Calculations on CsRbCaFeH6 [P3m1] with r2SCAN yield a G_H of 10.56 GPa, a VRH-averaged elastic modulus E of 26.13 GPa, a stiffness matrix element C11 of 28.22 GPa, a stiffness matrix element C12 of 9.80 GPa and a stiffness matrix element C13 of 0.85 GPa. Calculations on BeZnSnGeP4 [No. 40] with r2SCAN yield a ΔH_f of -0.2 eV atom⁻¹. Calculations on NaBe4As3 [No. 166] with SevenNet-l3i5 (machine-learned potential) yield a stiffness matrix element C44 of 12.75 GPa, a ν_VRH of 0.353, a longitudinal sound speed in the polycrystalline material of 5.036 km s⁻¹, a v_t (polycrystal) of 2.400 km s⁻¹ and a θ_D from elastic constants of 316.9 K. With HSE03, we obtain for W3Ag2Ni [No. 123] (on the lattice of W3Ir2Ni) a D(E) averaged from about 0.2 eV below to about 0.2 eV above E_F of 0.818 states/eV per atom, a G_H of 84.49 GPa, a VRH-averaged elastic modulus E of 231.8 GPa, a stiffness matrix element C11 of 362.1 GPa, a stiffness matrix element C12 of 246.5 GPa and a stiffness matrix element C13 of 275.3 GPa. Calculations on Nb2MoTe6 [No. 12] with rev-vdW-DF2 (remark: doubtful) yield a D(E) averaged from about 0.2 eV below to about 0.2 eV above E_F of 0.372 states/eV per atom. With PBEsol, we obtain for Mn2CoIn [F-43m] (+2.4% biaxial strain in the (001) plane) (remark: doubtful) a D(E) averaged from about 0.2 eV below to about 0.2 eV above E_F of 0.687 states/eV per atom, a mean Fermi velocity ⟨v_F⟩ of 1.872 10⁵ m/s, a spin polarization ratio near the Fermi energy of -2.59 %, a largest single-site spin moment (m_max) of 3.153 μB, an E_strained − E_unstrained of 6.298 meV/atom and an average in-plane normal stress (+ tensile, − compressive) of 2.741 GPa. Calculations on NaInGa4Se8 [P-42m] with PET-OMAD-S (machine-learned potential) yield a ΔH_f of -0.6 eV atom⁻¹. With PET-OMat-S (machine-learned potential), we obtain for Ga2Al5As7 [R3m] (remark: without LO-TO splitting) a top zone-centre optical mode of 373 cm⁻¹. With PBEsol, we obtain for PdCu4Ni2 [No. 2] a θ_D from elastic constants of 387.7 K. With r²SCAN+SOC, we obtain for Cu4In3Bi [No. 12] (remark: doubtful: it includes the strain energy of another functional's geometry) a relative energy vs. Pmm2 ordering of 5.636 meV/atom. With r2SCAN, we obtain for Zr8Rh2FeNi [No. 90] (-1.5% biaxial strain in the (001) plane) an a-axis length of 6.323 Å, a cell length c of 11.36 Å, a density of 7.681 g/cm^3, an average nearest-neighbor distance of 2.726 Å, a shortest Rh–neighbor distance in the first coordination shell of 2.718 Å and a longest Rh–neighbour distance in the first coordination sphere of 2.922 Å. Calculations on LaAg5Se4 [No. 12] (+1.6% biaxial strain in the (100) plane, other dimensions held) with PBEsol yield an E_strained − E_unstrained of 4.498 meV/atom and an average in-plane normal stress (+ tensile, − compressive) of 1.917 GPa. Calculations on ordered ZnS0.25Te0.75 [No. 156] with WC (remark: doubtful: it includes the strain energy of another functional's geometry) yield a ΔH_f of -0.5 eV atom⁻¹. With r2SCAN, we obtain for In3BP4 [No. 44] a mean atomic volume of 23 Å3/atom. Calculations on TiFeCoSi [No. 131] with PBEsol+DMFT yield a largest lasting magnetic moment of any d shell in the paramagnetic regime of 0.238 μB, a max. instantaneous d moment of 1.671 μB and a quasiparticle mass renormalization of 1.365. Calculations on AuCd-type MoPt (+3% biaxial strain in the (001) plane) with MEAM (force field) yield a mean atomic volume of 15 Å3/atom. Calculations on MnGe4S5 [No. 79] (no spin) with rev-vdW-DF2 yield a mean atomic volume of 19 Å3/atom. With PBEsol+D3(BJ), we obtain for K3AlF6 [Fm-3m] (started as Immm) a calculated VBM–CBM gap of 6.7 eV. Calculations on Ba3Fe2PbO9 [No. 164] with PBEsol+DMFT (remark: not the ground state) yield a largest lasting magnetic moment of any d shell in the paramagnetic regime of 3.812 μB and a max. instantaneous d moment of 3.969 μB. With PBEsol, we obtain for Pb3HfTiMnO9 [No. 156] a ΔH_f of -2.2 eV atom⁻¹. Calculations on Sr2ZrIrO6 [C2/m] (at 4 GPa) with PBEsol yield a D(E) averaged from about 0.2 eV below to about 0.2 eV above E_F of 0.495 states/eV per atom, a spin polarization ratio near the Fermi energy of -23.03 % and a largest single-site spin moment (m_max) of 0.315 μB. Calculations on Hf2NbAl [No. 63] with MACE-MPA-0 (machine-learned potential) yield a G_H of 62.45 GPa, a VRH-averaged elastic modulus E of 163.1 GPa, a ν_VRH of 0.305, a longitudinal sound speed in the polycrystalline material of 4.638 km s⁻¹, a v_t (polycrystal) of 2.455 km s⁻¹ and a θ_D from elastic constants of 305.6 K. Calculations on Hf3Pt4Ge4 [No. 71] with PBEsol yield a D(E) averaged from about 0.4 eV below to about 0.4 eV above E_F of 0.320 states/eV per atom. Calculations on FePt2Ag [P4/mmm] (on the lattice of FePt2Zn) with N12 yield a D(E) averaged from about 0.2 eV below to about 0.2 eV above E_F of 0.700 states/eV per atom, a mean Fermi velocity ⟨v_F⟩ of 4.636 10⁵ m/s, a spin polarization ratio near the Fermi energy of -34.19 %, a largest single-site spin moment (m_max) of 2.751 μB, a MAE (positive for easy axis) of 0.625 meV/atom and a K_u of 7.274 MJ/m³.